{"compound": "T-phase (P42/nmc) Hf0.5Zr0.5O2 (101) film with 6 layers of metal ions and vacuum on both sides", "system": "indexed on a 3.6 × 3.6 × 5.2 Å cell, Hf and Zr in alternate planes, bare, doped with 1 N for O and 1 F for O per 45 Å² cell, dopants in the second cation layer", "method": "r²SCAN+rVV10", "remark": "not checked against measurements; the doped film is only metastable; the k-mesh can miss a band edge", "dopant-side surface ionization potential [eV]": 6.32, "E_vac − E_VBM at the far surface [eV]": 7.15, "electron affinity χ on the dopant side [eV]": 2.42, "electron affinity (EA) at the face farther from the dopants [eV]": 3.26, "theoretical bandgap energy (counting any surface states) [eV]": 3.90}